Calculated properties

compound; system; functional; remark; result
TiSi₂O₆ glass; one Cl2 molecule; PBE0-D3(BJ) on r2SCAN+rVV10 geometries; "not checked against measurements; a learned potential made the glass; for the intact gas, which may also react with the glass; in some cells counted from a lower form of the glass"; solution energy at the most stable site (relative to the free gas, negative if bound, median of 5 cells) -0.52 eV
MgSiO₃ glass; one N2 molecule; rev-vdW-DF2 on r2SCAN+rVV10 geometries; "not checked against measurements; a learned potential made the glass"; solution energy at the most stable site (relative to the free gas, negative if bound, median of 5 cells) 0.48 eV
HfO₂ glass; one triplet O2 molecule; r2SCAN on r2SCAN+rVV10 geometries; "not checked against measurements; a learned potential made the glass; the search can miss sites where the gas takes an electron or reacts; in some cells the gas is partly an ion, which semilocal DFT favours, or some of the gas's spin passes to the glass"; solution energy at the most stable site (relative to the free gas, negative if bound, median of 5 cells) 1.42 eV
GeSe glass; one H2O molecule; r2SCAN on r2SCAN+rVV10 geometries; "not checked against measurements; a learned potential made the glass"; solution energy at the most stable site (relative to the free gas, negative if bound, median of 5 cells) -0.33 eV
amorphous La2Si2O7; one Ne atom; r2SCAN+rVV10; "not checked against measurements; a learned potential made the glass; in some cells counted from a lower form of the glass, or a structure isn't fully relaxed"; "solution energy at the most stable site (relative to the free gas, negative if bound, median of 5 cells) -0.01 eV; incorporation energy with zero-point correction at the most stable site (from the free gas, negative if exothermic, median over 5 cells) 0.02 eV"
Nb₂O₅ glass; one H2O molecule; r2SCAN+rVV10; "not checked against measurements; a learned potential made the glass; for the intact gas, which may also react with the glass; in some cells counted from a lower form of the glass"; "solution energy at the most stable site (relative to the free gas, negative if bound, median of 5 cells) -1.32 eV; incorporation energy with zero-point correction at the most stable site (from the free gas, negative if exothermic, median over 5 cells) -1.21 eV"